| crystal | space group | system | method | remark | result |
|---|---|---|---|---|---|
| Hf(cyclo[CCHCHCHCH])CpCl2 adsorbed on Si-terminated HfSi(210) (axes b < c < a) | - | - | rev-vdW-DF2 | this method missed its lab check; an adsorbate's ring lies on the surface, and has nearly left its metal | formation energy taking Hf(s), CH$_4$(g), HCl(g) and H$_2$(g) as the reference states 4.95 eV |
| Si$_2$Cl$_6$(ad) → 2 SiCl$_3$(ad) on Si-terminated NbSi$_2$(10$\bar{1}$2), precovered with 5.2 Br per nm² | - | 1.53 nm² cell | rev-vdW-DF2 | the barrier may be too low, as DFT didn't follow the whole path | silicon–silicon distance in the transition structure (bond being broken) 2.82 Å; magnitude of the imaginary vibrational wavenumber at the saddle point, slab kept rigid 202 cm-1; q$_{Bader}$(ads) at the TS -0.26 e; ZPE correction to the forward barrier -0.04 eV |
| pristine GaAs(110) | - | surface Ga atom (bonded to H and 3 As; 0.1 Å below the adsorbate-free surface's top heavy atom) beside the adsorbed product of the step H2 → H* + H* (H2 dissociates at a bond to H), coverage 0.74 per nm² | r2SCAN+rVV10 | the product may have lower forms | internuclear distance of the gallium-hydrogen bond 1.55 Å; shortest Ga-As bond distance 2.44 Å; maximum Ga–As bond length 2.54 Å |
| β-Si3N4(0001) with 6.0 NH2 and 6.0 NH per nm² | - | band of the N-H stretch of weakly hydrogen-bonded NH bonded to two Si (2 modes per cell) at the reacting site after the step N-H* + N-Hf(NH2)3* → (N)2Hf(NH2)2* + NH3 (earlier: HfCl4 binds at N-H and loses Cl as HCl, then NH3 replaces the grafted group's Cl with NH2, releasing HCl (three times)), 1.5 nm² cell | rev-vdW-DF2 | the product may have lower forms | average length of the bonds undergoing the stretching vibration 1.029 Å |
| alpha-cristobalite SiO$_2$ (101) surface carrying 4.9 × 10¹⁴ single silanols/cm² | - | band of the bend of OH bonded to Hf and Si (one mode per cell) at the reacting site after the step O-HfCl3* + O → O-HfOCl2* + Cl (earlier: HfCl4 binds at O-H and loses Cl as HCl), 1.6 nm² cell | PBEsol | not checked against measurements; the product may have lower forms | IR intensity per cell with the field normal to the surface 400 km/mol |
| monoclinic HfO$_2$ | P2$_1$/c, No. 14 | (Zr$_{Hf}$ + Cu$_{i}$) complex, charge +2, spin 1/2, about C1 symmetry, nucleus: O with 1 Cu at 1.91 Å and 3 Hf at 2.15 to 2.21 Å, 1.91 Å from the atom with the most spin | HSE06 | - | a$_{iso}$(¹⁷O) -39.6 MHz; anisotropic ¹⁷O hyperfine coupling constant b (A∥ = a + 2b) -16.3 MHz; ¹⁷O quadrupole coupling constant -3.26 MHz; quadrupole asymmetry parameter 0.88; net spin within the atom's Voronoi cell 0.089 electrons; s-orbital spin population in the atom's PAW sphere 0.005 electrons |
| hydrolysis of the Si-Si bond in Si(OH)$_3$-Si(SiH$_3$)$_3$ (a cluster model of silicon) in aqueous solution | - | 3 further explicit waters, in pure water, associative path | ωB97M-V/SMD//B3LYP-D4 | this method missed its lab check | ΔG‡(25 °C, largest rise from reactants or any earlier minimum) 67.3 kJ/mol; decadic logarithm of the Eyring–Polanyi rate per bond in s⁻¹ at 25 °C in neat water 1.0 |
| GaP | - | (Cd$_{Ga}$ + O$_{P}$) complex, charge -1, spin 1/2, about C3v symmetry | DD-PBE0 on HSE06 geometries | this charge is never the stable one; probably depends on the cell's size | net spin magnetization summed over all Cd sites 0.05 electrons; net spin magnetization summed over all Ga sites 0.50 electrons; net spin magnetization summed over all O sites 0.09 electrons; net spin magnetization summed over all P sites 0.36 electrons |
| wurtzite AlN | P63mc | Mg on Al's site, net spin 1 μB at charge 0 and 0 μB at charge -1 | HISS | from an extrapolated curve; such barriers missed their lab check, and real ones can be far lower | ΔE$_b$ for hole capture, q = -1 (classical, from potential energy curves along the configuration coordinate) 0.02 eV |
| a-Ga-Zn-O (cation ratio Ga:Zn = 1:5) | - | O atom (of those within 4 Å) whose 1s level changes most at an O vacancy holding one H (charge -1; with two electrons trapped on metals) | HSE06 ΔSCF on r2SCAN geometries | not checked against measurements; a learned potential made the glass; without the cell's charged background, about 0.2 eV higher per unit of positive charge; some sites may ionize in a larger cell; some sites aren't minima in HSE06; most sites are probably less stable than at charge +1 | O 1s XPS binding-energy shift from the element's mean in the defect-free film (25-site average) -0.34 eV; XPS binding-energy shift of O 1s from the oxygen average in the defect-free film (lowest value among 25 sites) -1.22 eV; shift in O 1s core-electron binding energy (ΔCEBE) from the O average of the film without defects, maximum of 25 sites 0.96 eV; O 1s core-level shift (CLS) from the mean O 1s binding energy of the defect-free film, averaged over the 3 sites with 1 Ga and 2 Zn nearest neighbours -0.81 eV; O 1s core-level shift (CLS) from the mean O 1s binding energy of the defect-free film, averaged over the 9 sites with 1 Ga and 3 Zn nearest neighbours -0.06 eV; average O 1s chemical shift for oxygen bonded to 4 Zn (7 sites, relative to the mean oxygen binding energy in the defect-free film) -0.54 eV |
| CdTe | - | point defect As$_{Cd}$, with the pure elements as reservoirs | HSE06 | a lower state may be missing; not checked against measurements | formation energy for E$_F$ in the middle of the band gap 2.36 eV; equilibrium charge state for a mid-gap Fermi level 1 e; E$_{form}$ at the VBM (q = +1) 1.57 eV; E$_{form}$ at the VBM (q = 0) 2.83 eV; E$_{form}$ at the VBM (q = -1) 4.37 eV |
| Au | Fm$\bar{3}$m, No. 225 | antimony diffusing by the vacancy mechanism, on Au's site, paired with a vacancy of Au | r2SCAN | - | antimony Bader net charge in the minimum-energy state 0.66 e; Sb magnetic moment in the lowest-energy configuration 0 Bohr magnetons; defect-induced volume change upon relaxation, lowest-energy state -0.4 Å³; d$_{min}$(Sb-Au) in the lowest-energy configuration 2.86 Å |
| C | Fd-3m | Tc on C's site, charge 0, spin 1/2, about D2d symmetry, nucleus: C with 3 C at 1.50 to 1.51 Å and 1 Tc at 1.83 Å, 1.83 Å from the atom with the most spin, mean of 4 alike | r2SCAN on HSE06 geometries | in a test radical the isotropic part was over 25% off the all-electron value | ¹³C Fermi contact term a -13.4 MHz; b(¹³C) (where A∥ = a + 2b) 0.72 MHz |
| alpha-Al$_2$O$_3$ | R$\bar{3}$c, No. 167 | (C$_{O}$ + Mg$_{Al}$) complex, in its lowest form at each charge | HSE06 | the supercell may bias an open shell's anisotropy; not checked against measurements | lowest principal value of the force dipole tensor at defect charge q = -1, Fermi level at the top of the valence band (positive when it dilates the crystal) 9.5 eV; intermediate principal value of the elastic dipole tensor (positive = expansive) for charge state -1, Fermi level at the VBM 15.5 eV; maximum eigenvalue of the elastic dipole tensor P$_{ij}$ for q = -1 and E$_F$ = E$_{VBM}$ (positive = expansive) 24.0 eV |
| 4H-SiC | P63mc | Cd on Si's site, 4H polytype, charge 0, spin 1, on the hexagonal site of Si, about Cs symmetry | DD-PBE0 on HSE06 geometries | such values missed their lab check; not corrected for spin contamination; values under 150 MHz may be the supercell's | electron spin dipole-dipole part of the fine-structure parameter D 1610 MHz; magnitude of the zero-field splitting parameter E (spin-spin contribution only) 64 MHz |
| interstitial H defect in the near-interface region of a HfO$_2$/SiO$_2$/Si$_{0.5}$Ge$_{0.5}$(001) stack with the Si$_{0.5}$Ge$_{0.5}$ strained to match Si | - | 0.6 Å into the amorphous SiO2 from interface 1, the upper (001) face of Si0.5Ge0.5 against SiO2, bonded to 1 Ge + 1 Si at charge +1, bonded to 1 Si at charge -1 | TASK | one site in one model; its rebonding leaves an atom further out short of a bond; the same calculation in HSE06 missed its lab check | trap energy E$_T$ − E$_V$ for the 0/-1 transition, with respect to the Si$_{0.5}$Ge$_{0.5}$ valence band 0.29 eV |
| reaction Ru(CH3)Cp(CO)2* → Ru(cyclo[CCHCHCHCH])(CH3)(CO)2* + H* on Ru(0001) precovered with 10.1 H per nm² | - | 1.59 nm² cell | optB88-vdW//rev-vdW-DF2 | the same calculation in rev-vdW-DF2 missed its lab check on clean surfaces' barriers; the search may have missed a lower arrangement of the layer | intrinsic activation energy of the surface step, from the adsorbed reactant 0.58 eV; apparent activation energy relative to the gas-phase reactant -1.77 eV; ΔE$_a$,app (covered − clean), with gas-phase reference states 0.57 eV |
| bixbyite Y$_2$O$_3$ | - | point defect He$_{i}$, in the lowest form on its migration path | HSE06 | not checked against measurements | P$_{min}$ (q = 0), lowest principal value of the elastic dipole tensor P$_{ij}$ (P > 0 for expansion) 1.7 eV; intermediate principal elastic dipole component, charge 0 (sign convention: positive = expansive) 2.0 eV; largest eigenvalue of the defect force-dipole tensor at charge 0 (positive when the defect expands the lattice) 2.0 eV |
| Si(100)-2×1 fully terminated by H–Si–Si–H dimers | - | reaction Si-H* + Si3H8 → Si-SiH2(SiH3)* + SiH4 (ligand exchange on a hydrogen-ended surface), 1.18 nm² cell | r2SCAN+rVV10 | - | Δμ$_⊥$ per cell (TS minus unreacted surface, positive toward vacuum) 0.01 e Å; q$_{Hirshfeld}$(reacting H) at the TS -0.06 e; difference in surface-normal dipole per cell, reacted surface without any gaseous product minus the step's starting surface (positive towards the vacuum) 0.01 e Å |
| H/Ge(001)-(2×1), H-covered everywhere but the reaction site | - | reaction SiH2Cl* + H* → SiH2* + HCl(g) (elimination from an adsorbed fragment; the group's Cl leaves with the other site's H) at the two atoms of one dimer (Ge-SiH2Cl and Ge-H), 2.56 nm² cell | transition-state theory on ωB97M-V//r2SCAN+rVV10 | not checked against measurements; a lower path may exist | lg(k/s⁻¹), path start → TS, at 300 °C -12.0; lg(k/s⁻¹), path start → TS, at 400 °C -8.2; lg(k/s⁻¹), path start → TS, at 500 °C -5.4 |
| NiSi$_2$ | Fm$\bar{3}$m, No. 225 | point defect Mo$_{Si}$ | r2SCAN | - | net Bader charge of molybdenum 0.55 e; atomic magnetic moment of molybdenum 0.65 Bohr magnetons; Ω$_{rel}$ 3.0 Å³; shortest Mo-Ni interatomic distance 2.50 Å; shortest Mo-Si interatomic distance 2.63 Å |
| TaAs | I4$_1$md, No. 109 | freestanding 0.59 nm (001) film, 4 atomic layers, unlike faces with the top one Ta-terminated, with 8.4 O atoms/nm² adsorbed in an ordered layer on the top face | PBEsol on rescaled r2SCAN geometries | not checked against measurements | E$_{ads}$ per O atom (vs. ½ O$_2$, negative = exothermic, ZPE excluded) -4.91 eV |
| amorphous In-Ga-Zn oxide (In:Ga:Zn = 2:3:1) | - | O atom (bonded to 3 Ga at 1.86 to 1.99 Å), defect-free, quenched sample 4 | HSE06 on r2SCAN geometries | such values missed their lab check; a learned potential made the glass | ¹⁷O C_Q 3.91 MHz |
| AlSb | - | point defect Pd$_{Al}$ | DD-RSH-CAM | spin-orbit coupling matters here, and is left out; less sure for a partly filled d or f shell; a charge may not be stable | E(3−/2−) - E$_{VBM}$ 1.68 eV; E$_{CBM}$ - E(3−/2−) 0.11 eV |
| shorted metal/ferroelectric/metal capacitor with a tetragonal BaTiO$_3$ (001) film (space group P4mm) between a SrO-ended SrRuO$_3$(001) bottom contact and an Al(001) top contact | - | 17 cation planes thick, ending in TiO2, cubic perovskite SrRuO3 and fcc Al strained to fit the film, abrupt single-domain model, polarized away from the top interface, reached by spontaneous reversal from the opposite polarity, planes counted from the interface that the polarization points away from | r2SCAN+rVV10 | not checked against measurements; an electrode reconstructed | average Bader charge of the cations in cation plane 7 2.28 e; average Bader charge of the cations in cation plane 8 1.56 e; average Bader charge of the cations in cation plane 9 2.28 e; average Bader charge of the cations in cation plane 10 1.56 e; average Bader charge of the cations in cation plane 11 2.28 e; average Bader charge of the cations in cation plane 12 1.56 e |
| Si0.5Ge0.5(100)-(2×1), with one H on each dimer atom | - | C atom (in C2H2; bonded to H and C, and to Si of the surface) of reacted C2H2 (inserted into a surface Ge-Si bond), coverage 0.82 per nm² | PBEsol ΔSCF on r2SCAN+rVV10 geometries | one random arrangement of the alloy; other products may be lower; less sure, as electrons probably drifted into a level that the hole pulls down | C 1s core-level binding energy (CLBE, from the surface's pre-adsorption vacuum level, aligned to one measured peak) 288.46 eV |
| intermediate in the aqueous cleavage of the Ge-Si bond of Ge(SiH3)3-SiH3 (a cluster model of SiGe) by OH⁻ with N(CH3)4⁺ | - | 3 further explicit waters, etchant at 1 mol/L, its parts already together, direct path with no adduct; at this point: with the bond broken and a new group on the center | ωB97M-V/SMD//B3LYP-D4 | - | Wiberg bond index (WBI) for the Ge-Si bond to the departing group 0.03; intrinsic atomic orbital partial charge on the central germanium atom 0.28 e; partial charge on the leaving silicon from intrinsic atomic orbital analysis -0.28 e; Wiberg bond order of the new Ge–O bond 0.71 |
| the gas-phase protolysis TiCpCl3 + HCOOH → Ti(HCOO)Cl3 + CpH | - | - | transition-state theory with Eckart tunneling on PW6B95-D3(BJ)//ωB97X-D3(BJ) | the same calculation in ωB97M-V missed its lab check on rates | log10(k$_∞$/cm³ molecule⁻¹ s⁻¹) at 100 °C -34.0; log10(k$_∞$/cm³ molecule⁻¹ s⁻¹) at 200 °C -30.2; log10(k$_∞$/cm³ molecule⁻¹ s⁻¹) at 300 °C -27.6; log10(k$_∞$/cm³ molecule⁻¹ s⁻¹) at 400 °C -25.8 |
| substitutional As on the Al site near the interface of Al$_2$O$_3$ on cation-terminated In$_{0.5}$Ga$_{0.5}$As(001) | - | 1.5 Å into the amorphous Al2O3 from interface 1, the upper cation-terminated (001) face of In0.5Ga0.5As against Al2O3, at a site bonded to 4 O | HSE06 | one site in one model; one charge is only metastable; includes a wider rearrangement of the stack; not converged with the cell's size; this method missed its lab check | thermodynamic transition level ε(-1/-2) relative to the valence band maximum of amorphous Al$_2$O$_3$ 3.83 eV; trap level (-1/-2) below E$_C$ of a-Al$_2$O$_3$ 1.61 eV |
| amorphous In-Zn oxide (In:Zn = 1:1) | - | Zn atom (bonded to 5 O at 2.04 to 2.18 Å), defect-free, quenched sample 5 | HSE06 on r2SCAN geometries | such values missed their lab check; a learned potential made the glass | C_Q(⁶⁷Zn) -10.5 MHz |
| a-In-Zn-O (cation ratio In:Zn = 1:3) | - | Zn atom (neighbours O at 1.94, 1.98 and 1.99 Å; H at 1.64 Å; nearest metal Zn at 2.80 Å; 1.64 Å from the defect) at an O vacancy holding one H (charge -1; as H on metal; the missing O was bonded to 1 In and 3 Zn; nearest metals Zn at 1.9 Å, Zn at 2.0 Å, Zn at 2.1 Å, In at 2.2 Å and Zn at 3.1 Å) | r2SCAN | such values missed their lab check; a learned potential made the glass; it may ionize in a larger cell; metals trap two of the electrons, and in HSE06 such forms are almost never as stable as charge +1 | C_Q(⁶⁷Zn) -15.2 MHz; η (EFG) 0.17 |
| the reaction SiH4* → SiH3* + H* on Si-terminated PtSi(011) (axes b < a < c) precovered with 6.3 Cl per nm² | - | 1.58 nm² cell | harmonic transition-state theory on rev-vdW-DF2 | this method missed its lab check on clean surfaces' barriers; the surface itself rearranges | lg(k$_{fwd}$/s⁻¹) at 200 °C 6.1; lg(k$_{fwd}$/s⁻¹) at 300 °C 6.8; lg(k$_{fwd}$/s⁻¹) at 400 °C 7.4; common logarithm of the rate constant of the back reaction in s⁻¹ per site, at 300 °C and unit coverages 7.9; decadic logarithm of the reactive sticking coefficient at 300 °C in the absence of blocking by the layer -5.9 |